When Sb substituting for Te in Hf3SSe4Te (P3m1) (1 in 4) is calculated with r2SCAN (remark: doubtful: it includes the strain energy of another functional's geometry), the substitution energy is 1.48 eV.
We ran r2SCAN+SOC on a substitutional arsenic impurity at the silicon site (next to 3 Hf, 2 Si and 4 Ti) in ordered Hf0.5Ti0.5Si (No. 31) (1 in 16) (remark: doubtful: it includes the strain energy of another functional's geometry) and found that its substitution energy is 0.31 eV.
We ran revTPSS on a substitutional sulfur impurity at the nitrogen site (site 2 of 2) in B3N2P (No. 156) (1 in 8) (remark: doubtful: it includes the strain energy of another functional's geometry) and found that its substitution energy is 3.23 eV.
We ran PET-OMat-S (machine-learned potential) on a substitutional lanthanum impurity at the yttrium site (20-fold site) in YCo4B (yttrium cobalt boride) (No. 191) (1 in 6) and found that its substitution energy is 0.48 eV.